Computed values

- underdense amorphous InGaZnO4 of density 5.53 g/cm³, O atom (neighbours Ga at 1.84 Å (which has 4 O), In at 2.06 Å (5 O), In at 2.15 Å (4 O); 3.1 Å from the defect) at an O vacancy (charge +1; the missing O was bonded to 2 In and 1 Ga; nearest metals In at 2.0 Å, In at 2.2 Å, Ga at 2.8 Å, Zn at 3.8 Å and Zn at 4.0 Å): HSE06 on r2SCAN geometries (remark: not checked against measurements; a learned potential made the glass; this form is never the stable one in HSE06) isotropic ¹⁷O hyperfine coupling -73.2 MHz, principal ¹⁷O hyperfine value (smallest in size) -59.8 MHz, principal ¹⁷O hyperfine value (middle in size) -60.0 MHz, principal ¹⁷O hyperfine value (largest in size) -99.8 MHz